Simulation summary

DFT (PBEsol) gives PtZn2In (I-4m2, no. 119) a resistivity ρ at 300 K of 9.2 μΩ·cm.
DFT (r2SCAN) predicts that Rh3In (Pm-3m, no. 221) has a resistivity ρ at 300 K of 22.4 μΩ·cm.
DFT (r2SCAN) predicts that Sr2CuGa (R3m, no. 160) has a resistivity ρ at 300 K of 46.2 μΩ·cm.
DFT (PBEsol) gives ZrAuAl (P63mc, no. 186) a resistivity ρ at 300 K of 41.8 μΩ·cm.
DFT (r2SCAN) predicts that TiRh2Cu (P4/mmm, no. 123) has a resistivity ρ at 300 K of 32.9 μΩ·cm.
DFT (PBEsol) predicts that Sr3InO (Pm-3m, no. 221) (under biaxial strain of +2% in the (001) plane, other dimensions fixed) has a resistivity ρ at 300 K of 92.0 μΩ·cm.
DFT (r2SCAN) gives Zr4AsN2S (P-6m2, no. 187) a resistivity ρ at 300 K of 38.5 μΩ·cm.
DFT (r2SCAN) predicts that ScV2Ga4 (I4/mmm, no. 139) has a resistivity ρ at 300 K of 28.6 μΩ·cm.
DFT (r2SCAN) predicts that ScZrNi4Al2 (P-6m2, no. 187) has a resistivity ρ at 300 K of 31.3 μΩ·cm.
DFT (PBEsol) predicts that HfZrCSb (P63mc) has a resistivity ρ at 300 K of 20.6 μΩ·cm.
DFT (r2SCAN) gives fluorite-type CoSi2 (Fm-3m) (+2% biaxial strain in the (001) plane) a resistivity ρ at 300 K of 9.8 μΩ·cm. In the lab, unstrained CoSi2 (fluorite, Fm-3m) shows a resistivity of 15 μΩ cm (298 K, approximate).
DFT (PBEsol) gives Ti6In2N (P4/mmm, no. 123) a resistivity ρ at 300 K of 123.1 μΩ·cm.
DFT (r2SCAN) gives MgCuZn (Imma, no. 74) a resistivity ρ at 300 K of 5.2 μΩ·cm.
DFT (PBEsol) gives Ag3Cu (Pmm2, no. 25) a resistivity ρ at 300 K of 2.9 μΩ·cm.
DFT (PBEsol) gives VNb5N6 (R32, no. 155) (remark: doubtful) a resistivity ρ at 300 K of 32.3 μΩ·cm.
DFT (r2SCAN) predicts that TiV2Au (F-43m, no. 216) (lattice fixed to that of TiV2Ir) has a resistivity ρ at 300 K of 42.4 μΩ·cm.